Crystal & Symmetry & Theory & E_form [eV atom⁻¹] \\
\hline
HfCu & No. 187 & SCAN & 0.18 \\